DFT results

Within r²SCAN+rVV10, Al-doped polar orthorhombic HfO$_2$ (Pca2₁) with Al on 12.5% of cation sites and charge-compensating vacancies on 3.12% of O sites ((001) film, equibiaxial strain +2%, one SQS realization, cell contents Hf$_{28}$Al$_4$O$_{62}$) (remark: a more distorted form of the stress-free polar phase is lower) is found to have a volume per cation site of 33.78 Å³, a mean polar displacement of the anions from their fluorite sites of 0.176 Å and a mean in-plane stress (positive if tensile) of 7.0 GPa.

Within RPBE//r²SCAN+rVV10, the reaction Sn* + WCl6(g) → [1 W in Sn's place, with 2 Cl adsorbed]* + SnCl4(g) at a top Sn atom (originally bonded to 5 O) on (110) face of rutile SnO$_2$ without adsorbates (1.29 nm² slab cell) (remark: not checked against measurements; sensitive to the slab's thickness) is found to have a reaction energy of the conversion of -2.47 eV.

the gas-phase reaction AlMe2(NiPr2) → AlMe2(NHiPr) + propene was studied in r²SCAN-D4//PBE0-D3(BJ) (remark: not checked against measurements), where its reaction enthalpy at 298 K equals 57.4 kJ/mol.

calcium- and titanium-codoped wurtzite GaN, with 8.33% and 8.33% of cation sites occupied, respectively ((0001) film, equibiaxial strain +2%, one SQS realization, cell contents Ga$_{40}$Ca$_4$Ti$_4$N$_{48}$) was studied in r²SCAN+rVV10 (remark: not checked against measurements), where its lattice constant a equals 3.304 Å and its lattice constant c equals 5.130 Å.

the Si-site vacancy at the Ni/Si-terminated surface of the MnP-type NiSi(010) slab (bulk-terminated surface) was studied in GGA-PBEsol (remark: not checked against measurements; its lowest form is 2 × Si vacancy plus Si on Ni's site plus Ni adatom; a lower form of the defect may exist; this ideal face wouldn't be stable in equilibrium), where its effective formation energy (against the bulk, stoichiometric crystal at 300 °C) equals 0.88 eV.

The O atom (of those within 4 Å) whose 1s level changes most at an O vacancy holding one H (charge -1; with two electrons trapped on metals) in amorphous InGaZnO_x (In/Ga/Zn molar ratio 3/2/1) was studied in LAK ΔSCF on r²SCAN geometries (remark: not checked against measurements; a learned potential made the glass; without the cell's charged background, about 0.2 eV higher per unit of positive charge; most sites may ionize in a larger cell; some sites include a lasting rearrangement of the glass; most sites are probably less stable than at charge +1), where its core-level O 1s binding-energy shift (relative to its element's mean in the defect-free film, mean over 6 sites) equals -0.46 eV, its core-level O 1s binding-energy shift (relative to its element's mean in the defect-free film, lowest of 6 sites) equals -0.79 eV and its core-level O 1s binding-energy shift (relative to its element's mean in the defect-free film, highest of 6 sites) equals 0.15 eV.

Within r²SCAN+rVV10, H2O2 adsorbed on amorphous SiO2 with 4.1 OH per nm² (coverage 0.69 per nm², intact) (remark: one small patch, and a learned potential made the glass; the surface is metastable, as it has a lower form) is found to have a deformation energy of the surface of 0.07 eV, a deformation energy of the adsorbate of 0.02 eV, an interaction energy of the deformed adsorbate and surface of -0.90 eV, a nonlocal dispersion term of the adsorption energy of -0.16 eV, a zero-point energy change on adsorption of 0.07 eV and a highest harmonic wavenumber of the adsorbate of 3699 cm-1.

Diffusion of interstitial Ru in tantalum heminitride (Ta$_2$N) [P-31m] was studied in r²SCAN (remark: not checked against measurements; a lower, disordered structure isn't counted), where its migration barrier (within the (001) plane) equals 0.70 eV, its migration barrier (in all three dimensions) equals 1.46 eV and its solution energy at the highest saddle (against bulk Ru) equals 7.42 eV.